Q: What does DFT (PBEsol) give for the tetragonal potassium borohydride (001) surface (16.3 Å slab)?
A: The ionisation energy is 6.6 eV.

Task: estimate the DFT (PBEsol) result for WRh2 [P2_1/m, monoclinic].
Answer: mean atomic volume 14 A^3/atom